interstitial O near the interface of SiO2 on Si(111), 0.6 Å into the Si from interface 1, bonded to 2 Si at charge 0, bonded to 2 Si at charge -2
functional: DFT-HSE06
remark: one site in one model; one charge is only metastable; its rebonding leaves an atom further out short of a bond; its depth differs with its charge; this method missed its lab check
(-1/-2) charge transition level above the Si VBM: 1.24 eV
(-1/-2) charge transition level below the CBM of Si: -0.12 eV
(-1/-2) charge transition level above the a-SiO2 VBM: 4.74 eV
trap level (-1/-2) below EC of a-SiO2: 2.73 eV